gallium substituted into the Σ9 (221)[11̄0] symmetric tilt grain boundary of fcc aluminum, 0 K tensile test normal to the GB at fixed cross section, one Ga solute per 0.48 nm² of GB, bicrystal model with 80 sites, 5.6 Å smallest width and 14 Å GB spacing, elongation relative to the clean bicrystal, tension positive
functional: PBEsol
normal stress (at 0% strain): 0.6 GPa
normal stress (at 3% strain): 3.3 GPa
normal stress (at 6% strain): 5.3 GPa
normal stress (at 9% strain): 6.8 GPa
normal stress (at 12% strain): 7.3 GPa
normal stress (at 15% strain): 7.9 GPa

substitutional Sn at the Σ7 (321)[1̄11] symmetric tilt grain boundary in fcc Au, 0 K tensile test normal to the GB at fixed cross section, one Sn solute per 0.32 nm² of GB, bicrystal model with 44 sites, 5.1 Å smallest width and 12 Å GB spacing, elongation relative to the clean bicrystal, tension positive
functional: r2SCAN
remark: not fully relaxed
normal stress (at 12% strain): 6.3 GPa

fcc Cu Σ5(310)[001] symmetric tilt grain boundary with substitutional Mo, 0 K tensile test normal to the GB at fixed cross section, one Mo solute per 0.20 nm² of GB, bicrystal model with 40 sites, 3.6 Å smallest width and 12 Å GB spacing, elongation relative to the clean bicrystal, tension positive
functional: RPBE
normal stress (at 18% strain): 15.8 GPa
normal stress (at 21% strain): 16.6 GPa

perfect crystal of C11b WSi2, mode I loading normal to (112) at 0 K, fixed cross-section, no shear, slip suppressed by the minimum cell size, tension positive
functional: PBEsol
normal stress (at 0% strain): 0.2 GPa
normal stress (at 3% strain): 13.6 GPa
normal stress (at 6% strain): 23.5 GPa
normal stress (at 9% strain): 30.5 GPa
normal stress (at 12% strain): 34.7 GPa
normal stress (at 15% strain): 36.3 GPa